Simulation summary

We ran r²SCAN on rhombohedral Ti2Al4C5 in R-3m, rhombohedral and found that its volume per atom is 10.9 Å3/atom.

When orthorhombic K3BaNb2Mo2O12 in Fdd2, orthorhombic is calculated with GGA-PBEsol, the ΔH_f is -2.48 eV per atom.

We ran HSE on triclinic molybdenum tetrasulfide (MoS4) in P1, triclinic and found that its calculated E_g (direct) is 2.17 eV and its calculated E_g^SOC is 2.05 eV. Measurements on MoS4 (amorphous) find an optical gap of 1.55 eV (film, S/Mo ratio approximately 4, pulsed laser deposited, Tauc plot).

When orthorhombic Ag2InAs in Pmm2, orthorhombic is calculated with r2SCAN+rVV10, the volume per atom is 22.9 Å3/atom.

When orthorhombic SrAl2F8 in Cmmm, orthorhombic is calculated with HSE, the calculated bandgap is 9.38 eV.

We ran r²SCAN on triclinic BaTeO2(SO4) in P1, triclinic and found that its volume per atom is 16.0 Å3/atom.

We ran r²SCAN on tetragonal V3O4 in I41/amd, tetragonal and found that its largest site-resolved magnetic moment is 1.75 μ_B.

We ran r²SCAN on orthorhombic TiMn2Pd2 in Immm, orthorhombic and found that its ΔH_f is -0.44 eV per atom.

We ran r2SCAN+U on monoclinic Bi10Fe8O27 in Cm, monoclinic and found that its largest site-resolved magnetic moment is 3.79 μ_B, its μ_0M is 0.00 T and its energy advantage of parallel spin alignment over the best alternative arrangement is -131 meV per magnetic atom.

When monoclinic AgTaSb2Te6 in Cm, monoclinic is calculated with r2SCAN+rVV10, the largest site-resolved magnetic moment is 0.31 μ_B, the μ_0M is 0.00 T, the unsigned degree of spin polarisation at E_F is 0.00 % and the energy advantage of parallel spin alignment over the best alternative arrangement is -8 meV per magnetic atom.

When L12 Fe3Pt in Pm-3m, cubic is calculated with PBEsol+DMFT at 600 K with a fixed double counting, the magnetic-ion character at the poorer band edge in DMFT, set to 0 if gapless or if a wide band determines the gap is 0.00 % and the DMFT lasting moment m averaged over the Fe sites is 2.24 μ_B.

We ran r²SCAN on hexagonal Nb4Ge3 in P63/mcm, hexagonal (remark: the magnetic order is undecided) and found that its largest site-resolved magnetic moment is 0.07 μ_B, its μ_0M is 0.01 T, its unsigned degree of spin polarisation at E_F is 0.00 % and its energy advantage of parallel spin alignment over the best alternative arrangement is 3 meV per magnetic atom.

We ran r²SCAN on ScSiH in Cmcm and found that its density ρ is 3.29 g/cc, its cohesive energy of the solid is 4.32 eV per atom and its electronic density of states at the Fermi level N(E_F) is 0.171 per eV per atom.

When tetragonal Sr2FeAuS4 in P42/mmc, tetragonal is calculated with r²SCAN, the ΔH_f is -1.38 eV per atom.

We ran r²SCAN on rhombohedral Ba2BiSbO6 in R-3, rhombohedral and found that its density ρ is 7.41 g/cc, its energy relative to competing phases is -42 meV per atom and its cohesive energy of the solid is 4.83 eV per atom.

When MgSiO3 in Pbcn is calculated with a fit to the RPA's screening (on r2SCAN's bands), the range-separation parameter μ is 1.43 Å⁻¹.

When L12 Fe3Ge is calculated with r2SCAN+rVV10, the net magnetization is 1.94 Bohr magnetons per atom. In experiments on it, the saturation moment per atom is 1.65 μB (cubic L1_2 (ε1), 0 K).

When monoclinic AgZn3ScSe5 in Pm, monoclinic is calculated with r2SCAN+rVV10, the density ρ is 5.37 g/cc, the energy relative to competing phases is 98 meV per atom, the cohesive energy of the solid is 3.51 eV per atom and the electronic density of states at the Fermi level N(E_F) is 0.21 per eV per atom.

When monoclinic InGa3Sb4 in C2, monoclinic is calculated with r2SCAN+rVV10, the ΔH_f is -0.20 eV per atom.

We ran r²SCAN on triclinic CoPd2ZrO6 in P1, triclinic and found that its net magnetization is 0.00 Bohr magnetons per atom.

When tetragonal FeInTeO6 in P-421m, tetragonal is calculated with HSE, the calculated E_g (direct) is 3.21 eV.

When monoclinic VMoC in P21/c, monoclinic is calculated with r²SCAN, the volume per atom is 11.6 Å3/atom.

We ran r2SCAN+rVV10 on tetragonal ZnV2OTe2 in I-4m2, tetragonal and found that its net magnetization is 0.00 Bohr magnetons per atom.

When trigonal TiSnAs2 in P-3m1, trigonal (no spin) is calculated with r2SCAN+rVV10, the volume per atom is 20.4 Å3/atom.